DFT results

rev-vdW-DF2 predicts that CH adsorbed on Ru(0001) precovered with 3.9 N per nm² (1.02 nm² cell) (remark: the search may have missed a lower arrangement of the layer) has an adsorbate net charge from Bader charge analysis of -0.41 e, a change in work function due to adsorption of -0.15 eV and a maximum harmonic vibrational wavenumber of the adsorbate of 3017 1/cm. rev-vdW-DF2 predicts that CH2CN adsorbed on Mo(110) has an adsorbate net charge from Bader charge analysis of -1.43 e, a ΔΦ upon adsorption (1 adsorbate per 1.12 nm²) of -0.15 eV and a maximum harmonic vibrational wavenumber of the adsorbate of 3058 1/cm. r2SCAN+rVV10 predicts that amorphous SiO2 bearing 4.1 Si-CH3 per nm², with adsorbed N2 (coverage 0.69 per nm², intact) (remark: one small patch, and a learned potential made the glass) has a Q_Bader(adsorbate), net of 0.00 e and a vacuum level shift upon adsorption of 0.01 eV. rev-vdW-DF2 gives cyclo[CH2CH2CHCHCH]* on Ir(211) an adsorbate net charge from Bader charge analysis of -0.04 e, a ΔΦ upon adsorption (1 adsorbate per 1.09 nm²) of -0.85 eV and a maximum harmonic vibrational wavenumber of the adsorbate of 3098 1/cm. r2SCAN+rVV10 predicts that CH2F2 on the bare rhodium (111) surface (coverage 1.01 per nm², intact) has a Q_Bader(adsorbate), net of -0.04 e and an adsorbate-induced work function change of -0.59 eV.